With PET-MAD-S 1.6 (machine-learned potential), we obtain for a (11-20)-oriented trigonal ordered In0.5Ga0.5Sb surface in P3m1, No. 156 (4.5 Å thick layer) a surface energy of 0.4 J/m2. Calculations on a (010)-oriented monoclinic AsGaInP surface in Cm, No. 8 (4.1 Å thick layer) with PET-MAD-S 1.6 (machine-learned potential) yield a surface energy of 0.5 J/m2. As measured, Si (Fd-3m) has a surface energy of 1.23 J/m² ({111} implied). Calculations on a (001)-oriented beta-tin Si surface (22.4 Å thick layer) with SevenNet-0 (machine-learned potential) yield a surface energy of 0.6 J/m2. With GGA-PBE, we obtain for a (110)-oriented chalcopyrite BCuS2 surface (7.1 Å thick layer) a surface energy of 0.2 J/m2. Calculations on a (11-20)-oriented CuPt-type In0.5Ga0.5P surface (4.0 Å thick layer) with GGA-PBEsol yield a surface energy of 0.6 J/m2. As measured, Ag (Fm-3m) has a mean surface energy of 1.14 J/m² (crystal-vapor). Calculations on a (0001)-oriented hcp Ag surface (9.7 Å thick layer) with PBE+SOC (remark: doubtful: it includes the strain energy of another functional's geometry) yield a surface energy of 0.8 J/m2. Calculations on a (010)-oriented monoclinic ordered AlP0.5As0.5 surface in Cm, No. 8 (6.0 Å thick layer) with GGA-PBEsol (remark: doubtful: it includes the strain energy of another functional's geometry) yield a surface energy of 1.0 J/m2. Calculations on a (010)-oriented monoclinic CdHgS4Zn2 surface in Cm, No. 8 (5.9 Å thick layer) with PET-MAD-S 1.6 (machine-learned potential) yield a surface energy of 0.4 J/m2.